DFT results

According to GGA-PBEsol, Ti<sub>4</sub>Co<sub>3</sub> [P6<sub>3</sub>/m] has an atomic volume of 13.3 A^3/atom.